Calculated properties

PBE0-D3(BJ) predicts that the gas-phase reaction ScCl2(OMe) → ScCl2 + OMe has a Sc-O distance to the leaving ligand in the reactant of 1.817 Å, a total Wiberg-Mayer bond order to the leaving ligand of 1.06, a relaxed force constant of the bond that breaks of 414 N/m, a Bader charge on the leaving ligand in the reactant of -0.61 e and an electronic dissociation energy to unrelaxed fragments of 489 kJ/mol.